Simulation summary

Calculations on a Sn-on-Ga substitution (site 1 of 8) in Ga$_{8}$P$_{2}$As$_{3}$Sb$_{3}$ [Pm] (1 in 16) with BEEF-vdW yield a calculated HOMO-LUMO gap of 0.000 eV.
Calculations on Sn$_{2}$WMoS$_{8}$ [P$\bar{6}$m2] with BEEF-vdW yield a calculated HOMO-LUMO gap of 0.050 eV.
Calculations on a neutral missing Sc atom in ScInGaN$_{3}$ [Cc] (36-atom cell) with HISS yield a calculated HOMO-LUMO gap of 1.659 eV, a net μ$_{spin}$ per cell of 3 Bohr magnetons and a maximum atom-resolved spin moment of 0.725 Bohr magnetons.
With HSE12s, we obtain for a neutral missing As atom (site 2 of 4) in Ga$_{7}$P$_{3}$As$_{4}$ [R3m] (42-atom cell) a calculated HOMO-LUMO gap of 0.000 eV.
Calculations on In$_{2}$Al$_{2}$N$_{3}$P [Pm] with r2SCAN+D3(BJ)-ATM yield a calculated HOMO-LUMO gap of 0.000 eV.
With DFT-LDA, we obtain for Mn substituting for Si (site 1 of 3) in SiGe [P63mc] (1 in 18) (remark: doubtful: the moment doesn't fit the electron count, so bands are partly filled on this k-mesh) a calculated HOMO-LUMO gap of 0.000 eV.
With HSE03, we obtain for Ge substituting for N in Al3NP2 [Imm2] (1 in 9) a calculated HOMO-LUMO gap of 0.000 eV, a net μ$_{spin}$ per cell of 0.999 Bohr magnetons and a maximum atom-resolved spin moment of 0.273 Bohr magnetons.
With vdW-DF3-opt1, we obtain for a neutral missing Ge atom (site 3 of 9) in Sn$_{7}$Ge$_{9}$ [Cm] (48-atom cell) a calculated HOMO-LUMO gap of 0.000 eV.